First-principles data

According to LAK with a full core hole on r2SCAN geometries, an O atom (neighbours Ga at 1.89 Å (which has 4 O), Zn at 2.04 Å (4 O), In at 2.13 Å (6 O), In at 2.44 Å (6 O)) in non-crystalline In–Ga–Zn oxide with [In]:[Ga]:[Zn] = 5:1:6 (defect-free, quenched sample 1, 1 eV broadening, energy scale calibrated to ZnO's measured peak) (remark: such values missed their lab check; a learned potential made the glass) has an onset of the O K-edge absorption (where the cross-section reaches 0.25 Mb) of 532.14 eV, a centroid of the O K-edge absorption (over 528 to 548 eV) of 538.39 eV, a peak energy of the O K-edge absorption (1st of 3 peaks) of 534.2 eV, a peak energy of the O K-edge absorption (2nd of 3 peaks) of 537.2 eV and a peak energy of the O K-edge absorption (3rd of 3 peaks) of 543.6 eV.
According to r2SCAN on HSE06 geometries, N on O's site in HfO2 [Pca21] (charge +2, spin 1/2, on the O site with 3 Hf at a mean 2.10 Å, about C1 symmetry, nucleus: Hf with 6 O at 1.99 to 2.28 Å and 1 N at 2.10 Å, 2.1 Å from the atom with the most spin) (remark: the electron may be partly the host's own; the isotropic part lacks core polarization) has an isotropic ¹⁷⁷Hf hyperfine coupling a of -17.5 MHz and an axial ¹⁷⁷Hf hyperfine coupling b (A∥ = a + 2b) of 2.13 MHz.
At the HSE06 (partly with r2SCAN force constants) + T-matrix and Boltzmann transport level, P_C in 4H-carborundum (4H polytype, quasi-cubic (k) C site, charge +1, no free-carrier scattering, 1e20 defects/cm³, averaged over directions) (remark: the same calculation in r2SCAN missed its lab check on dopants that give free carriers; the defect's scattering is probably a little low) shows a reduction of the lattice thermal conductivity at 300 K of 34 % and an added thermal resistivity at 300 K of 1.1 m K/kW.
According to LAK, ZrTiAs [I4/mmm] (r2SCAN structure) has a ballistic conductance per area (across the (001) plane) of 0.188 ×10¹⁵ S/m², a ballistic conductance per area (across the (100) plane) of 0.528 ×10¹⁵ S/m², a ballistic conductance per area (across the (110) plane) of 0.467 ×10¹⁵ S/m², a ballistic conductance per area (across the (101) plane) of 0.515 ×10¹⁵ S/m² and a ballistic conductance per area (across the (111) plane) of 0.463 ×10¹⁵ S/m².
According to r2SCAN+rVV10, Ga-doped monoclinic ZrO2 (P21/c) with Ga on 6.25% of cation sites and charge-compensating vacancies on 1.56% of O sites (clamped to the polar phase's (111) plane at +3% biaxial strain, in its own lowest orientation, one quasi-random Zr30Ga2O63 cell) (remark: not checked against measurements) has a shortest edge of the pseudocubic cell of 4.998 Å, a middle edge of the pseudocubic cell of 5.164 Å and a longest edge of the pseudocubic cell of 5.327 Å.
At the r²SCAN level, an O atom (bonded to 1 In and 2 Ga; 2.47 Å from the defect) at interstitial H (charge -1; as H on metal; nearest metals In at 1.9 Å, In at 1.9 Å, Ga at 2.7 Å, Ga at 2.8 Å and Ga at 3.3 Å) in amorphous In-Ga-O with In:Ga = 1:2 (remark: not checked against measurements; a learned potential made the glass; usually not the lowest form at this charge; without the cell's charged background, about 0.2 eV higher per unit of positive charge; with the core hole its sign may differ) shows an initial-state O 1s binding-energy shift (relative to its element's mean in the defect-free film) of 0.13 eV and an initial-state O 1s binding-energy shift (relative to the same atom without the defect) of -0.29 eV.
According to r2SCAN+rVV10, one Ne atom in non-crystalline sp² BN (at one cell's bottleneck, in a ring of 7 B and 7 N atoms, centred 2.01 Å from the nearest atom of the undisturbed glass, closest contact Ne to N 2.27 Å, at the transition state) (remark: the glass is a bond-switching model) has a Bader charge of Ne of -0.06 e, a largest displacement of an atom of the glass of 0.31 Å and a strain energy of the glass of 0.67 eV.
According to HISS, amorphous indium gallium zinc oxide (In:Ga:Zn = 5:1:3 in atomic ratio) with interstitial hydrogen (remark: a learned potential made the glass; not checked against measurements; some of its traps are shallow in r2SCAN, and may ionise in a larger cell) has a standard deviation over samples of the transition level (+1/-1, between each charge's most stable site) of 0.15 eV.